## OOH adsorbed on Rh(111) precovered with 3.0 PF3 per nm², 1.01 nm² cell
rev-vdW-DF2 results
remark: this method missed its lab check on clean surfaces; an adsorbed state may be short-lived
formation energy (against H2O(g) and H2(g)): 3.04 eV